Computed values

r²SCAN run on Sr2Mg4Pt2SnPb (Amm2) finished: atomic volume = 25 Å3/atom
PBEsol run on trigonal BiMnLaO₆ (P312) (remark: not the ground state) finished: atomic volume = 14 Å3/atom